Simulation summary

compound	symmetry	case	method	remark	result
AgZn3	P-6m2	(11-20) surface, 8.6 Å film	PBE	-	work function 4.22 eV
ScAu2	-	(001) film, about 13 Å thick, with Cu for the outermost Au	LDA (VWN)	doubtful	density of states N(E) averaged over approximately E_F ± 0.2 eV 0.681 states/eV per atom